First-principles data

Formula  System  Theory  Remark  Stable charge state at the a-InGaZnO₄ VBM [e]  Charge state of lowest formation energy at the conduction band minimum of amorphous InGaZnO₄ [e]
O vacancy with 2 N in place of 2 O beside it near the interface of amorphous SiO₂ on amorphous InGaZnO₄  distance from interface 1 into the amorphous InGaZnO₄: 2.2 Å  HISS  one site in one model; shallow levels aren't counted  2  0.00
interstitial oxygen near the interface between amorphous HfO₂ and the underlying amorphous InGaZnO₄  1.1 Å into the amorphous HfO2 from interface 2, bonded to 1 Hf + 1 O + 1 Zn at charge +2, bonded to 3 Hf at charge -2  HISS  one site in one model; shallow levels aren't counted; its depth differs with its charge  2  -2